crystal & space group & case & theory & result \\
\hline
NaSrSb & #189 & - & r²SCAN+rVV10 & mass density 4.09 g cm⁻³; signed distance to the hull of all other phases (positive above) -79 meV per atom; atomisation energy per atom 2.99 eV per atom \\
BiTeOF$_7$ & #2 & - & HSE06 & calculated E$_g$ (direct) 5.55 eV; mass density 4.34 g cm⁻³ \\
W$_2$MoGeSi$_5$ & #107 & - & r²SCAN & enthalpy of formation -0.27 eV per atom \\
CaMo$_2$O$_7$ & #4 & - & HSE06 & total magnetic moment per atom 0.00 μB per atom \\
LaNi$_2$Ir$_3$ & #191 & - & r²SCAN & charge-current spin polarization P$_j$ (majority spin positive) 0.00 %; minimum plasma frequency over all directions 4.27 eV; largest plasma energy ħω_p along any direction 4.83 eV; ρλ product 10.0 10⁻¹⁶ Ω m²; ρλ figure of merit along the optimum axis 9.5 10⁻¹⁶ Ω m²; resistivity–mean free path product along the least favorable axis 11.3 10⁻¹⁶ Ω m² \\
MgAlSbTe & #156 & - & DD-RSH-CAM with spin-orbit coupling & calculated band gap E$_g$ 2.11 eV \\
monoclinic Cu$_6$Sn$_5$ & - & (132) slab & RPBE & surface energy 0.59 J m-2 \\
Te$_2$Se & #164 & - & r²SCAN & calculated band gap E$_g$ 0.00 eV \\